Compound	Space group	Method	Result
Sc8GaAl2	Immm	r2SCAN meta-GGA	average QTAIM charge of Sc 0.99 e; average QTAIM charge of Ga -2.54 e; average QTAIM charge of Al -2.70 e
t-sodium thiophosphate	-	r2SCAN meta-GGA	average QTAIM charge of Na 0.87 e; average QTAIM charge of P 1.50 e; average QTAIM charge of S -1.03 e
silver copper indium sulfide AgCuIn$_{10}$S$_{16}$	No. 115	r2SCAN meta-GGA	average QTAIM charge of Ag 0.46 e; average QTAIM charge of Cu 0.58 e; average QTAIM charge of In 1.44 e; average QTAIM charge of S -0.96 e
intermetallic Pd$_2$Ag$_3$Au$_6$	No. 12	r2SCAN meta-GGA	average QTAIM charge of Pd 0.00 e; average QTAIM charge of Ag 0.25 e; average QTAIM charge of Au -0.13 e
intermetallic Ti$_2$FeCo	No. 123	r2SCAN meta-GGA	average QTAIM charge of Ti 1.28 e; average QTAIM charge of Fe -1.27 e; average QTAIM charge of Co -1.29 e
strontium iridium platinum arsenide Sr$_2$Ir$_3$PtAs$_4$	No. 115	r2SCAN meta-GGA	average QTAIM charge of Sr 1.41 e; average QTAIM charge of Ir -0.67 e; average QTAIM charge of Pt -0.56 e; average QTAIM charge of As -0.06 e
intermetallic V$_4$MoMn$_5$	No. 123	r2SCAN meta-GGA	average QTAIM charge of V 0.60 e; average QTAIM charge of Mo -0.07 e; average QTAIM charge of Mn -0.47 e
nickel manganese telluride Ni$_2$MnTe$_3$	No. 11	r2SCAN+rVV10	average QTAIM charge of Ni -0.04 e; average QTAIM charge of Mn 0.85 e; average QTAIM charge of Te -0.26 e
CaCr$_3$O$_{13}$P$_3$	No. 11	r2SCAN+U	average QTAIM charge of Ca 1.69 e; average QTAIM charge of Cr 1.96 e; average QTAIM charge of P 3.89 e; average QTAIM charge of O -1.48 e
Pd$_4$La$_2$Ge$_3$P	No. 115	r2SCAN meta-GGA	average QTAIM charge of La 1.62 e; average QTAIM charge of Pd -0.63 e; average QTAIM charge of Ge -0.06 e; average QTAIM charge of P -0.53 e
RbCsGeTe$_2$Se	No. 12	r2SCAN+rVV10	average QTAIM charge of Cs 0.78 e; average QTAIM charge of Rb 0.80 e; average QTAIM charge of Ge 0.71 e; average QTAIM charge of Te -0.75 e; average QTAIM charge of Se -0.79 e
TaWO5	C2/c	r2SCAN+U	average QTAIM charge of Ta 3.08 e; average QTAIM charge of W 2.95 e; average QTAIM charge of O -1.20 e
intermetallic Sc$_6$PdGa$_2$	No. 71	r2SCAN meta-GGA	average QTAIM charge of Sc 1.17 e; average QTAIM charge of Pd -2.90 e; average QTAIM charge of Ga -2.05 e
alpha-GeTe	R3m	r2SCAN+rVV10	average QTAIM charge of Ge 0.39 e; average QTAIM charge of Te -0.39 e
intermetallic Sc$_2$Zr$_3$Rh$_2$	No. 12	r2SCAN meta-GGA	average QTAIM charge of Sc 1.37 e; average QTAIM charge of Zr 0.69 e; average QTAIM charge of Rh -2.41 e
FrAs4O6Br	P6/mmm	r2SCAN+rVV10	average QTAIM charge of Fr 0.93 e; average QTAIM charge of As 1.76 e; average QTAIM charge of O -1.21 e; average QTAIM charge of Br -0.70 e
lanthanum silver oxide La$_2$AgO	No. 63	r2SCAN meta-GGA	average QTAIM charge of La 1.22 e; average QTAIM charge of Ag -0.99 e; average QTAIM charge of O -1.45 e
zinc chromium selenide Zn$_4$CrSe$_5$	No. 8	r2SCAN meta-GGA	average QTAIM charge of Zn 0.83 e; average QTAIM charge of Cr 1.08 e; average QTAIM charge of Se -0.88 e
Sc4FePt	C2/c	r2SCAN meta-GGA	average QTAIM charge of Sc 1.31 e; average QTAIM charge of Fe -2.25 e; average QTAIM charge of Pt -3.01 e
LaCu9Zn3	C2/m	r2SCAN meta-GGA	average QTAIM charge of La 1.52 e; average QTAIM charge of Cu -0.17 e; average QTAIM charge of Zn 0.01 e
barium neptunium fluoride Ba$_3$NpF$_{10}$	No. 63	r2SCAN+U	average QTAIM charge of Ba 1.74 e; average QTAIM charge of Np 2.83 e; average QTAIM charge of F -0.81 e
mercury vanadium oxide HgVO$_3$	No. 2	r2SCAN+rVV10	average QTAIM charge of Hg 0.66 e; average QTAIM charge of V 2.29 e; average QTAIM charge of O -0.98 e
sodium aluminum uranium sulfide Na$_2$AlUS$_5$	No. 36	r2SCAN meta-GGA	average QTAIM charge of Na 0.88 e; average QTAIM charge of Al 2.32 e; average QTAIM charge of U 2.17 e; average QTAIM charge of S -1.25 e
cerium hafnium vanadium oxide CeHfV$_2$O$_6$	No. 1	r2SCAN+U	average QTAIM charge of Ce 2.11 e; average QTAIM charge of Hf 2.66 e; average QTAIM charge of V 1.74 e; average QTAIM charge of O -1.37 e